r2SCAN+rVV10 gives corundum-type Mg$_{4}$Ta$_{2}$O$_{9}$ a computed band gap of 4.83 eV. DFT (r2SCAN) gives Tl$_{2}$MoO$_{4}$ (thallium molybdate) (Fddd) a computed band gap of 3.11 eV.